formula & symmetry & system & theory & remark & result \\
\hline
S$_2$Se$_4$SiSn$_2$ & P3m1 & at p = 1 GPa & HSE06+D3 & - & relative volume variation -4.234 % \\
MoW$_3$ & Immm & biaxially strained by +2% in the (010) plane & optB88-vdW & without LO-TO splitting & top zone-centre optical mode 231 cm⁻¹ \\